Computed values

compound  space group  case  method  result
LiPCrO₄  Pnma  -  r2SCAN meta-GGA  largest spin moment on one atom 3.730 μB
Y₂O₂Te  I4/mmm  -1% biaxial strain in the (001) plane  HSE06@PBE  calculated smallest direct gap 3.194 eV
Cd₃TeS₂  Cmc2₁  +3.6% uniaxial strain along [100], other dimensions held  Stillinger-Weber (force field)  energy relative to the unstrained cell 10.52 meV/atom; uniaxial stress, positive in tension 3.307 GPa
HfTa₂Nb₃C₆  Cm  -  DFT (PBEsol)  volume 11.2 Å³/atom